{"compound": "InGaS3", "space_group": "Cmc21", "method": "PBEsol+D3", "conduction-band effective mass [mₑ]": 0.20}
{"compound": "Pb₂STe", "space_group": "No. 166", "method": "SevenNet-l3i5 (machine-learned potential)", "incompressibility [GPa]": 42}
{"compound": "TaNbMo2", "space_group": "Pmmm", "method": "r²SCAN", "remark": "without LO-TO splitting", "top zone-centre optical mode [cm^-1]": 256}
{"compound": "Nb2As2P", "space_group": "Cm", "method": "PET-OMat-S (machine-learned potential)", "ΔE_f [eV atom⁻¹]": -0.52}
{"compound": "AgBaNaGeS₄", "space_group": "No. 82", "system": "constrained to the NaBaAgSnS₄ lattice", "method": "GGA-PBEsol", "elastic Debye temperature θ_D [K]": 220.7}
{"compound": "InB₃N₂As₂", "space_group": "No. 8", "system": "pressure: 3 GPa", "method": "r²SCAN", "density of states N(E) averaged over approximately E_F ± 0.2 eV [states/eV per atom]": 0.199}
{"compound": "Cr3Pt", "space_group": "Pm-3m", "method": "DFT-LDA", "ΔE_f [eV atom⁻¹]": 0.03}
{"compound": "Cd₂MgTe₃", "space_group": "No. 8", "system": "atomic ordering with Imm2 symmetry", "method": "HSE", "theoretical density [g/cm^3]": 5.032, "average nearest-neighbor distance [Å]": 2.810}